{"compound": "SnO", "space_group": "Pmn2₁", "system": "isolated sheet, number of layers: 2", "method": "LDA", "cleavage energy [J m⁻²]": 0.39}
{"compound": "SrBaSi₄", "space_group": "P-3m1", "system": "indium-for-silicon substitution (In_Si) (site 1 of 2), substitution level 1/16", "method": "r²SCAN", "DOS within ~0.4 eV of EF [states/eV per atom]": 0.283}